Relaxed structures from a DFT study of an O vacancy near the interface of orthorhombic Hf0.5Zr0.5O2(100) on amorphous Al2O3

They can include metastable forms and reference structures, such as a clean host or a free molecule. Learned potentials proposed many of the starting structures, and made any amorphous part.

A periodic cell (Al54Hf25O180Zr25, charge -1, net moment 1 μB), relaxed in HSE06:
284
Lattice="11.3069 0 0 0.0483 11.343 0 0 0 24.4208" pbc="T T T"
O 6.192 1.609 0.113
O 7.118 3.977 0.073
O 3.626 8.177 0.115
O 7.555 8.661 0.096
O 4.479 10.797 0.099
O 1.388 3.405 0.168
O 4.704 4.495 0.237
O 8.644 6.105 0.182
O 10.074 10.08 0.39
O 8.947 2.185 0.465
O 11.144 6.471 0.511
O 1.807 11.007 0.527
Zr 6.387 11.133 1.002
Zr 1.907 1.659 1.147
Zr 4.154 6.392 1.063
Zr 8.876 4.253 1.165
Zr 11.109 8.325 1.233
Hf 1.088 5.079 1.425
Hf 5.548 3.051 1.484
Hf 7.571 7.224 1.517
Hf 3.265 9.738 1.472
Hf 9.86 0.625 1.562
O 3.75 1.844 1.871
O 8.154 10.979 1.973
O 10.662 4.043 2.076
O 1.551 8.59 2.054
O 5.943 6.201 2.234
O 9.466 7.932 2.423
O 5.118 10.188 2.443
O 0.416 1.156 2.495
O 2.798 5.671 2.512
O 7.311 3.418 2.558
O 6.013 1.239 2.725
O 3.868 8.006 2.736
O 1.649 3.423 2.775
O 8.376 5.673 2.803
O 10.57 10.318 2.87
O 0.384 6.409 3.097
O 7.126 8.553 3.116
O 2.667 10.88 3.132
O 9.394 1.793 3.203
O 4.887 3.998 3.207
Zr 8.83 9.658 3.727
Zr 4.247 0.733 3.803
Zr 11.191 2.882 3.783
Zr 2.117 7.441 3.784
Zr 6.591 5.145 3.871
Hf 7.55 1.829 4.069
Hf 3.1 4.082 4.135
Hf 9.899 6.349 4.087
Hf 5.337 8.688 4.075
Hf 0.836 10.948 4.112
O 0.953 8.868 4.641
O 7.746 11.108 4.634
O 10.038 4.326 4.673
O 5.478 6.648 4.706
O 2.416 5.838 5.127
O 9.225 8.085 5.09
O 4.69 10.406 5.136
O 0.056 1.287 5.176
O 6.925 3.526 5.157
O 5.825 1.267 5.384
O 1.364 3.539 5.383
O 8.107 5.813 5.389
O 3.565 8.137 5.373
O 10.373 10.354 5.443
O 8.807 2.017 5.839
O 4.372 4.37 5.833
O 11.142 6.571 5.811
O 6.637 8.864 5.806
O 2.091 11.066 5.845
Zr 1.965 1.76 6.334
Zr 8.738 4.054 6.41
Zr 4.233 6.394 6.396
Zr 11.022 8.627 6.39
Zr 6.516 10.893 6.392
Hf 9.982 0.614 6.727
Hf 5.43 2.854 6.688
Hf 0.98 5.136 6.721
Hf 7.767 7.415 6.708
Hf 3.277 9.694 6.749
O 3.781 1.669 7.288
O 10.582 3.987 7.296
O 6.079 6.283 7.263
O 1.543 8.58 7.298
O 8.315 10.821 7.33
O 7.23 3.414 7.733
O 2.74 5.681 7.708
O 0.455 1.109 7.758
O 9.529 7.947 7.758
O 5.065 10.196 7.814
O 6.138 1.148 8.044
O 8.447 5.662 7.99
O 3.902 7.963 8.008
O 10.652 10.195 8.034
O 1.607 3.421 8.056
O 0.388 6.294 8.448
O 9.402 1.792 8.477
O 4.887 3.97 8.474
O 7.181 8.511 8.46
O 2.702 10.793 8.513
Zr 4.393 0.575 9.045
Zr 11.124 2.86 9.031
Zr 6.617 5.143 8.989
Zr 2.123 7.385 9.002
Zr 8.853 9.706 9.073
Hf 9.886 6.385 9.341
Hf 0.829 10.828 9.288
Hf 7.6 1.851 9.396
Hf 3.097 4.009 9.357
Hf 5.397 8.571 9.405
O 5.381 6.528 9.831
O 3.205 1.969 9.938
O 0.95 8.815 9.923
O 10.089 4.367 9.998
O 7.73 11.172 9.98
O 2.456 5.736 10.245
O 0.196 1.194 10.319
O 7.038 3.587 10.332
O 9.312 8.111 10.415
O 8.072 5.88 10.542
O 4.759 10.329 10.522
O 10.318 10.431 10.628
O 5.747 1.347 10.719
O 1.32 3.478 10.721
O 3.539 8.061 10.67
O 6.796 8.898 11.011
O 8.895 2.026 11.165
O 4.374 4.239 11.234
O 11.135 6.618 11.174
O 2.127 10.93 11.2
Zr 1.884 1.562 11.526
Zr 8.635 4.155 11.638
Zr 4.11 6.277 11.636
Zr 11.071 8.757 11.639
Zr 6.533 10.862 11.693
Hf 0.808 5.06 11.877
Hf 7.885 7.41 11.955
Hf 3.401 9.542 12.114
Hf 10.024 0.621 12.158
Hf 5.33 2.729 12.216
O 5.909 6.845 12.343
O 10.461 4.133 12.652
O 2.356 5.933 12.733
O 8.451 10.688 12.708
O 3.416 1.985 12.768
O 1.511 8.541 12.792
O 0.396 1.649 12.931
O 7.1 3.384 12.958
O 8.324 5.705 13.095
O 9.685 8.088 13.124
O 11.126 10.358 13.106
O 6.106 0.908 13.208
O 5.214 9.788 13.199
O 3.822 7.707 13.439
O 7.4 8.254 13.829
O 9.437 1.983 13.9
Al 10.972 2.99 13.94
O 1.37 3.881 13.918
Al 5.637 7.811 13.889
O 2.879 10.441 13.904
Al 2.114 7.169 14.047
O 4.409 3.804 14.15
Al 8.684 9.509 14.069
Al 2.889 2.906 14.195
Al 1.206 9.917 14.188
Al 7.925 2.73 14.351
O 0.315 6.381 14.477
Al 7.689 5.742 14.741
Al 10.179 7.36 14.734
Al 6.408 0.321 14.833
O 5.938 6.083 14.796
Al 4.225 9.944 15.006
Al 4.478 5.182 15.205
O 1.591 8.431 15.291
O 7.787 10.544 15.262
O 8.104 4.139 15.411
Al 0.968 4.971 15.404
O 2.76 5.824 15.361
O 10.042 9.055 15.397
O 7.018 1.8 15.484
O 5.283 8.522 15.498
O 2.342 2.101 15.558
O 10.81 3.874 15.589
O 0.782 10.974 15.637
O 8.923 6.605 15.732
O 5.076 11.318 15.807
Al 1.657 0.9 16.512
O 3.254 9.931 16.53
Al 11.023 9.961 16.584
Al 9.375 3.984 16.658
Al 2.216 8.643 16.95
O 4.447 4.907 16.96
Al 6.128 8.15 17.006
Al 8.218 10.302 16.956
Al 7.338 1.988 17.179
O 1.168 5.237 17.227
O 9.087 2.323 17.282
O 7.863 8.629 17.332
O 6.655 6.463 17.438
O 9.82 10.898 17.438
Al 2.921 5.67 17.481
Al 4.348 11.001 17.494
Al 8.563 6.879 17.673
O 7.309 0.296 17.752
O 0.468 1.376 17.758
O 3.091 7.388 17.779
O 0.722 9.171 17.811
O 2.789 0.63 17.855
O 6.456 3.235 17.858
Al 5.943 4.862 17.914
O 5.356 9.423 17.939
O 9.004 5.081 17.987
Al 10.108 1.19 18.22
O 10.332 7.159 18.262
Al 0.213 5.858 18.597
O 5.063 0.318 18.998
Al 1.642 1.082 19.175
O 3.107 5.348 19.304
Al 0.047 8.343 19.311
Al 6.89 0.116 19.465
O 1.215 7.003 19.489
Al 5.006 9.218 19.624
O 1.674 2.841 19.747
O 5.865 4.935 19.681
O 7.991 6.804 19.728
O 10.191 2.115 19.774
O 10.855 4.736 19.779
Al 3.057 7.247 19.769
O 3.228 9.202 19.846
O 5 7.478 19.871
O 8.773 0.178 20.016
Al 9.045 5.144 19.967
O 0.528 11.187 19.986
O 9.836 8.907 20.145
O 8.12 3.707 20.319
Al 3.047 3.884 20.252
Al 4.44 1.083 20.448
O 6.807 1.641 20.358
O 4.446 2.84 20.351
Al 0.081 3.199 20.414
Al 6.315 6.457 20.35
O 6.405 10.038 20.369
O 2.762 0.543 20.506
Al 6.276 3.386 20.511
Al 8.594 1.98 20.64
Al 10.246 10.597 20.67
Al 2.061 10.241 20.754
O 0.829 8.943 20.975
Al 8.915 7.701 21.16
O 9.327 5.995 21.576
O 3.04 7.179 21.806
O 2.5 4.302 21.936
O 4.992 0.307 21.971
O 7.741 8.715 22.033
O 0.212 2.76 22.122
O 6.425 6.256 22.085
Al 6.314 10.31 22.128
O 6.249 3.521 22.313
O 8.739 2.067 22.402
O 0.472 6.367 22.447
Al 0.271 8.125 22.418
O 2.79 10.1 22.421
O 10.292 10.576 22.42
O 5.3 8.895 22.561
Al 2.129 5.912 22.652
Al 3.599 8.556 22.813
Al 1.783 2.989 22.924
O 9.866 7.994 22.895
Al 3.634 0.149 23.117
Al 6.6 7.783 23.118
Al 10.066 6.004 23.31
O 2.728 1.613 23.395
Al 7.321 2.495 23.444
Al 10.18 2.475 23.424
Al 6.061 4.986 23.429
Al 8.835 9.589 23.421
O 7.419 10.868 23.41
O 10.041 4.226 23.786
O 0.809 8.954 23.835
Al 0.237 10.69 23.838
O 11.127 1.107 24.246
O 5.929 6.686 24.336
O 2.433 5.833 24.372

A periodic cell (Al54Hf25O180Zr25, charge -2), relaxed in HSE06:
284
Lattice="11.3069 0 0 0.0483 11.343 0 0 0 24.4208" pbc="T T T"
O 6.195 1.606 0.088
O 7.12 3.98 0.073
O 3.616 8.175 0.121
O 7.571 8.632 0.109
O 4.495 10.762 0.086
O 1.388 3.401 0.164
O 4.695 4.491 0.212
O 8.643 6.091 0.219
O 10.081 10.067 0.397
O 8.935 2.179 0.462
O 11.147 6.475 0.503
O 1.815 11.008 0.518
Zr 6.398 11.145 0.987
Zr 4.132 6.384 1.069
Zr 1.915 1.668 1.156
Zr 8.856 4.248 1.214
Zr 11.097 8.306 1.265
Hf 1.1 5.083 1.434
Hf 5.548 3.056 1.464
Hf 3.249 9.745 1.475
Hf 9.867 0.62 1.564
Hf 7.523 7.176 1.553
O 3.778 1.777 1.807
O 8.159 10.975 1.957
O 10.667 4.064 2.079
O 1.547 8.612 2.073
O 5.877 6.103 2.267
O 9.437 7.929 2.426
O 0.426 1.155 2.495
O 2.768 5.759 2.487
O 5.079 10.271 2.469
O 7.283 3.414 2.553
O 6.05 1.226 2.69
O 3.878 8.053 2.746
O 1.685 3.451 2.765
O 8.32 5.668 2.834
O 10.555 10.319 2.879
O 0.358 6.439 3.09
O 7.088 8.591 3.066
O 2.661 10.928 3.129
O 9.404 1.805 3.18
O 4.803 3.833 3.211
Zr 4.323 0.692 3.739
Zr 8.812 9.651 3.723
Zr 11.211 2.89 3.778
Zr 2.123 7.421 3.781
Zr 6.419 5.106 3.997
Hf 7.58 1.842 4.058
Hf 9.86 6.317 4.087
Hf 5.34 8.747 4.09
Hf 0.834 10.933 4.124
Hf 3.096 3.953 4.305
O 0.947 8.862 4.636
O 7.724 11.121 4.619
O 9.987 4.314 4.655
O 5.555 6.808 4.722
O 7.007 3.48 5.148
O 9.21 8.073 5.079
O 4.687 10.44 5.146
O 0.09 1.271 5.161
O 2.457 5.803 5.162
O 5.769 1.306 5.319
O 1.199 3.572 5.343
O 8.066 5.805 5.425
O 3.55 8.168 5.373
O 10.364 10.345 5.444
O 4.782 4.609 5.602
O 8.839 1.986 5.838
O 11.147 6.56 5.804
O 6.668 8.934 5.814
O 2.089 11.078 5.834
Zr 2.021 1.84 6.32
Zr 8.718 4.039 6.41
Zr 4.254 6.461 6.383
Zr 11.027 8.61 6.376
Zr 6.523 10.948 6.397
Hf 5.223 2.846 6.626
Hf 10.021 0.612 6.727
Hf 0.999 5.136 6.728
Hf 7.762 7.438 6.699
Hf 3.264 9.739 6.758
O 3.779 1.487 7.308
O 10.572 4.003 7.316
O 6.072 6.371 7.312
O 1.543 8.577 7.288
O 8.326 10.835 7.325
O 2.779 5.689 7.71
O 9.533 7.956 7.749
O 0.474 1.123 7.783
O 7.247 3.432 7.774
O 5.087 10.191 7.819
O 6.141 1.158 8.017
O 1.603 3.429 8.049
O 8.438 5.687 7.997
O 3.901 7.987 8.015
O 10.666 10.197 8.031
O 4.848 3.968 8.4
O 0.397 6.306 8.45
O 9.407 1.786 8.482
O 7.2 8.532 8.476
O 2.705 10.735 8.555
Zr 11.114 2.863 9.019
Zr 6.623 5.137 8.96
Zr 2.129 7.406 8.997
Zr 4.407 0.551 9.055
Zr 8.859 9.723 9.059
Hf 3.086 4.032 9.345
Hf 9.884 6.392 9.327
Hf 0.828 10.847 9.286
Hf 7.582 1.882 9.36
Hf 5.407 8.562 9.393
O 5.369 6.519 9.84
O 3.204 1.976 9.919
O 0.951 8.823 9.927
O 10.084 4.378 10.004
O 7.731 11.187 9.968
O 2.441 5.751 10.247
O 0.188 1.201 10.346
O 6.988 3.591 10.363
O 9.317 8.116 10.411
O 8.066 5.88 10.539
O 4.774 10.313 10.536
O 10.32 10.438 10.624
O 5.75 1.343 10.702
O 1.322 3.489 10.71
O 3.538 8.065 10.679
O 6.806 8.9 11.022
O 8.891 2.046 11.162
O 4.362 4.246 11.213
O 11.133 6.628 11.178
O 2.143 10.944 11.215
Zr 1.903 1.579 11.515
Zr 8.64 4.16 11.631
Zr 4.116 6.284 11.63
Zr 11.074 8.765 11.631
Zr 6.557 10.867 11.679
Hf 0.813 5.074 11.863
Hf 7.893 7.412 11.948
Hf 10.043 0.641 12.136
Hf 3.414 9.552 12.113
Hf 5.359 2.747 12.172
O 5.914 6.847 12.348
O 10.471 4.144 12.651
O 2.357 5.941 12.736
O 8.463 10.697 12.699
O 3.439 2.005 12.751
O 1.514 8.549 12.796
O 0.411 1.662 12.931
O 7.106 3.399 12.965
O 8.338 5.712 13.097
O 9.693 8.096 13.124
O 11.13 10.369 13.104
O 6.122 0.92 13.193
O 5.225 9.795 13.219
O 3.828 7.715 13.447
O 7.411 8.259 13.828
O 9.446 1.994 13.898
Al 10.982 2.999 13.934
O 1.382 3.884 13.93
Al 5.647 7.822 13.887
O 2.887 10.446 13.908
Al 2.118 7.179 14.044
O 4.416 3.828 14.143
Al 8.695 9.518 14.057
Al 2.909 2.913 14.184
Al 1.212 9.923 14.179
Al 7.931 2.732 14.347
O 0.319 6.39 14.484
Al 7.696 5.744 14.736
Al 10.18 7.365 14.731
Al 6.412 0.322 14.815
O 5.949 6.092 14.803
Al 4.237 9.944 15.001
Al 4.486 5.195 15.204
O 1.593 8.439 15.294
O 7.796 10.549 15.255
O 8.106 4.142 15.41
Al 0.975 4.978 15.402
O 2.766 5.835 15.371
O 10.046 9.058 15.4
O 7.026 1.797 15.48
O 2.378 2.089 15.545
O 5.295 8.523 15.504
O 10.816 3.881 15.589
O 0.791 10.976 15.636
O 8.929 6.606 15.734
O 5.09 11.316 15.807
Al 1.677 0.9 16.502
O 3.266 9.929 16.529
Al 11.034 9.96 16.581
Al 9.379 3.991 16.652
Al 2.223 8.645 16.95
Al 8.23 10.304 16.948
O 4.457 4.914 16.961
Al 6.139 8.15 17.006
Al 7.344 1.986 17.175
O 1.172 5.235 17.229
O 9.095 2.326 17.273
O 7.874 8.632 17.333
O 6.666 6.465 17.445
O 9.832 10.902 17.435
Al 2.926 5.672 17.477
Al 4.361 10.998 17.492
O 0.485 1.38 17.747
Al 8.571 6.878 17.673
O 7.324 0.295 17.756
O 3.093 7.388 17.784
O 0.728 9.169 17.814
O 2.8 0.627 17.851
O 6.463 3.236 17.851
Al 5.951 4.864 17.917
O 5.364 9.418 17.942
O 9.011 5.081 17.988
Al 10.125 1.198 18.2
O 10.337 7.157 18.266
Al 0.215 5.853 18.599
O 5.073 0.316 18.997
Al 1.65 1.074 19.171
O 3.111 5.341 19.302
Al 0.052 8.339 19.318
Al 6.898 0.107 19.47
O 1.218 6.997 19.491
Al 5.008 9.209 19.626
O 1.675 2.833 19.744
O 5.875 4.931 19.686
O 7.993 6.798 19.74
O 10.195 2.102 19.765
O 10.857 4.729 19.782
Al 3.059 7.241 19.774
O 3.231 9.196 19.846
O 5.003 7.47 19.873
O 8.768 0.163 20.039
Al 9.047 5.14 19.978
O 0.532 11.179 19.982
Al 3.049 3.876 20.249
O 9.839 8.898 20.151
O 8.129 3.696 20.314
O 6.809 1.637 20.355
O 4.45 2.834 20.35
Al 0.082 3.189 20.415
Al 6.318 6.454 20.367
O 6.406 10.028 20.37
O 2.768 0.534 20.498
Al 4.448 1.075 20.451
Al 6.283 3.38 20.515
Al 8.599 1.968 20.641
Al 10.249 10.588 20.679
Al 2.064 10.234 20.757
O 0.832 8.936 20.982
Al 8.92 7.694 21.177
O 9.321 5.982 21.59
O 3.042 7.174 21.803
O 2.496 4.295 21.926
O 4.996 0.292 21.969
O 7.738 8.705 22.039
O 0.211 2.756 22.122
O 6.411 6.254 22.104
Al 6.319 10.291 22.132
O 6.264 3.52 22.312
O 8.75 2.063 22.399
O 0.468 6.363 22.44
Al 0.271 8.12 22.431
O 2.794 10.094 22.419
O 10.305 10.564 22.426
Al 2.124 5.905 22.643
O 5.303 8.877 22.566
Al 3.599 8.55 22.821
Al 1.785 2.983 22.924
O 9.863 7.985 22.896
Al 3.639 0.14 23.124
Al 6.608 7.778 23.146
Al 10.063 5.992 23.336
O 2.734 1.607 23.38
Al 10.181 2.477 23.436
Al 6.059 4.981 23.436
Al 8.836 9.567 23.445
O 7.424 10.85 23.414
Al 7.345 2.502 23.452
O 10.033 4.22 23.8
O 0.812 8.943 23.849
Al 0.241 10.678 23.849
O 11.123 1.101 24.249
O 2.432 5.818 24.355
O 5.947 6.685 24.373

A periodic cell (Al54Hf25O180Zr25, charge -2), relaxed in HSE06:
284
Lattice="11.3069 0 0 0.0483 11.343 0 0 0 24.4208" pbc="T T T"
O 6.185 1.614 0.115
O 7.121 3.983 0.077
O 3.631 8.171 0.105
O 7.564 8.649 0.088
O 4.482 10.797 0.093
O 1.384 3.414 0.161
O 4.701 4.492 0.233
O 8.648 6.101 0.193
O 8.929 2.185 0.449
O 10.07 10.084 0.383
O 11.142 6.486 0.502
O 1.812 11.019 0.524
Zr 6.37 11.146 1.039
Zr 4.153 6.391 1.068
Zr 1.904 1.677 1.155
Zr 8.874 4.25 1.183
Zr 11.107 8.336 1.241
Hf 1.088 5.09 1.427
Hf 5.545 3.049 1.489
Hf 7.57 7.222 1.525
Hf 3.275 9.731 1.47
Hf 9.848 0.628 1.564
O 3.74 1.845 1.875
O 1.561 8.57 2.037
O 8.15 10.979 1.974
O 10.663 4.045 2.078
O 5.943 6.182 2.229
O 9.468 7.931 2.418
O 5.141 10.149 2.42
O 0.4 1.158 2.476
O 2.796 5.688 2.506
O 7.306 3.41 2.552
O 5.982 1.238 2.732
O 1.661 3.456 2.743
O 3.878 8 2.733
O 8.369 5.669 2.811
O 10.581 10.322 2.859
O 0.381 6.41 3.096
O 7.14 8.543 3.124
O 2.686 10.813 3.135
O 9.387 1.79 3.199
O 4.873 3.987 3.209
Zr 8.854 9.652 3.734
Zr 11.236 2.858 3.787
Zr 2.12 7.447 3.781
Zr 4.157 0.774 3.856
Zr 6.577 5.141 3.887
Hf 7.541 1.812 4.065
Hf 9.903 6.32 4.093
Hf 5.345 8.703 4.069
Hf 0.865 10.992 4.109
Hf 3.1 4.069 4.16
O 0.959 8.872 4.638
O 7.745 11.091 4.629
O 10.039 4.309 4.676
O 5.494 6.669 4.701
O 6.923 3.511 5.139
O 2.42 5.841 5.126
O 9.228 8.069 5.088
O 4.693 10.407 5.141
O 11.306 1.288 5.213
O 5.834 1.252 5.392
O 1.344 3.564 5.37
O 8.101 5.798 5.397
O 3.568 8.144 5.368
O 10.364 10.346 5.438
O 4.423 4.431 5.817
O 11.145 6.567 5.812
O 6.639 8.863 5.813
O 2.116 11.062 5.835
O 8.781 1.996 5.852
Zr 1.983 1.752 6.227
Zr 8.728 4.027 6.403
Zr 4.237 6.412 6.39
Zr 11.03 8.626 6.373
Zr 6.521 10.892 6.389
Hf 9.99 0.61 6.737
Hf 5.364 2.828 6.66
Hf 0.979 5.139 6.727
Hf 7.77 7.411 6.705
Hf 3.291 9.692 6.751
O 3.765 1.656 7.338
O 10.575 3.989 7.303
O 6.079 6.303 7.273
O 1.548 8.577 7.293
O 8.317 10.811 7.337
O 7.211 3.412 7.727
O 2.741 5.696 7.704
O 0.468 1.11 7.78
O 9.532 7.946 7.756
O 5.074 10.191 7.823
O 6.137 1.141 8.047
O 8.443 5.657 7.993
O 3.905 7.969 8.013
O 10.661 10.191 8.03
O 1.599 3.45 8.063
O 9.4 1.797 8.48
O 4.872 3.974 8.467
O 0.386 6.3 8.453
O 7.188 8.507 8.47
O 2.709 10.768 8.528
Zr 4.388 0.576 9.041
Zr 11.135 2.856 9.019
Zr 6.609 5.133 8.972
Zr 2.122 7.39 8.998
Zr 8.858 9.704 9.064
Hf 9.879 6.381 9.334
Hf 0.832 10.842 9.279
Hf 7.591 1.855 9.379
Hf 3.09 4.007 9.354
Hf 5.4 8.569 9.404
O 5.378 6.526 9.837
O 0.95 8.818 9.922
O 3.208 1.972 9.961
O 10.094 4.368 10.007
O 7.733 11.172 9.98
O 2.454 5.735 10.245
O 0.187 1.193 10.341
O 7.034 3.584 10.33
O 9.312 8.107 10.415
O 8.069 5.876 10.543
O 4.762 10.322 10.537
O 10.316 10.43 10.623
O 5.748 1.346 10.717
O 1.32 3.475 10.727
O 3.536 8.06 10.675
O 6.798 8.896 11.021
O 8.888 2.027 11.171
O 4.375 4.24 11.244
O 11.136 6.621 11.176
O 2.131 10.93 11.209
Zr 1.887 1.562 11.531
Zr 8.637 4.15 11.629
Zr 4.11 6.276 11.633
Zr 11.072 8.757 11.629
Zr 6.542 10.863 11.684
Hf 0.805 5.061 11.87
Hf 7.885 7.405 11.952
Hf 10.031 0.625 12.144
Hf 3.406 9.544 12.112
Hf 5.33 2.725 12.207
O 5.908 6.843 12.348
O 10.463 4.134 12.657
O 2.351 5.932 12.735
O 8.455 10.689 12.704
O 3.418 1.983 12.78
O 1.51 8.54 12.795
O 0.398 1.649 12.941
O 7.094 3.386 12.959
O 8.328 5.701 13.098
O 9.685 8.086 13.121
O 11.125 10.357 13.103
O 6.106 0.905 13.204
O 5.217 9.783 13.217
O 3.822 7.705 13.445
O 7.403 8.251 13.831
O 9.437 1.985 13.902
Al 10.972 2.989 13.941
O 1.371 3.881 13.927
Al 5.639 7.815 13.889
O 2.879 10.44 13.906
Al 2.113 7.17 14.044
Al 8.686 9.508 14.06
Al 2.888 2.905 14.203
O 4.406 3.803 14.163
Al 1.206 9.915 14.181
Al 7.924 2.729 14.346
O 0.312 6.382 14.484
Al 7.69 5.735 14.739
Al 10.172 7.356 14.728
Al 6.407 0.315 14.825
O 5.94 6.08 14.802
Al 4.228 9.941 15.002
Al 4.478 5.184 15.207
O 1.59 8.431 15.292
O 7.785 10.538 15.256
O 8.106 4.133 15.415
Al 0.966 4.97 15.404
O 2.76 5.828 15.368
O 10.04 9.049 15.394
O 7.02 1.793 15.477
O 5.283 8.517 15.506
O 2.335 2.103 15.567
O 10.811 3.869 15.596
O 0.78 10.971 15.633
O 8.919 6.603 15.733
O 5.077 11.316 15.807
Al 1.642 0.9 16.515
O 3.257 9.929 16.53
Al 11.021 9.957 16.578
Al 9.376 3.97 16.665
Al 2.216 8.645 16.948
Al 8.215 10.295 16.948
O 4.446 4.909 16.963
Al 6.125 8.147 17.012
Al 7.337 1.983 17.171
O 1.167 5.238 17.228
O 9.084 2.312 17.299
O 7.86 8.624 17.333
O 6.655 6.459 17.445
O 9.815 10.886 17.43
Al 2.92 5.675 17.478
Al 4.345 11.003 17.493
O 7.3 0.289 17.74
Al 8.564 6.875 17.669
O 0.45 1.362 17.765
O 6.454 3.233 17.844
O 3.094 7.392 17.779
O 0.723 9.174 17.809
O 2.78 0.628 17.852
Al 5.942 4.859 17.916
O 5.359 9.427 17.945
O 9.014 5.079 17.987
Al 10.089 1.165 18.255
O 10.332 7.164 18.258
Al 0.212 5.864 18.593
O 5.06 0.33 18.995
Al 1.634 1.084 19.172
O 3.109 5.352 19.302
Al 0.046 8.347 19.309
Al 6.885 0.125 19.454
O 1.217 7.009 19.482
Al 5.013 9.219 19.632
O 1.679 2.848 19.739
O 5.865 4.93 19.683
O 7.996 6.801 19.729
O 10.202 2.138 19.782
O 10.861 4.75 19.785
Al 3.059 7.249 19.77
O 3.234 9.205 19.848
O 5.007 7.478 19.868
O 8.805 0.2 19.963
Al 9.05 5.151 19.973
O 0.526 11.187 19.982
O 9.834 8.91 20.141
Al 3.052 3.888 20.25
O 8.12 3.717 20.317
Al 4.431 1.084 20.45
O 6.822 1.644 20.352
O 4.449 2.841 20.354
Al 0.092 3.215 20.418
Al 6.32 6.454 20.352
O 6.411 10.053 20.37
O 2.755 0.546 20.501
Al 6.28 3.386 20.525
Al 8.605 1.997 20.636
Al 10.25 10.596 20.669
Al 2.062 10.242 20.755
O 0.828 8.946 20.972
Al 8.919 7.703 21.169
O 9.328 5.995 21.582
O 3.041 7.183 21.797
O 2.501 4.309 21.929
O 4.985 0.309 21.967
O 7.737 8.712 22.025
O 0.219 2.769 22.121
O 6.424 6.252 22.084
Al 6.311 10.318 22.135
O 6.258 3.515 22.321
O 8.746 2.07 22.395
O 0.473 6.374 22.441
Al 0.271 8.13 22.421
O 2.793 10.103 22.417
O 10.29 10.585 22.413
O 5.301 8.894 22.549
Al 2.13 5.918 22.651
Al 3.601 8.558 22.812
Al 1.788 2.998 22.926
O 9.865 8.001 22.885
Al 3.63 0.153 23.125
Al 6.602 7.782 23.119
Al 10.067 6.006 23.324
O 2.734 1.623 23.389
Al 10.183 2.481 23.422
Al 6.062 4.983 23.437
Al 8.828 9.593 23.425
O 7.422 10.87 23.405
Al 7.34 2.492 23.467
O 10.042 4.227 23.788
O 0.809 8.966 23.831
Al 0.236 10.699 23.843
O 11.12 1.114 24.241
O 5.93 6.686 24.335
O 2.434 5.834 24.365
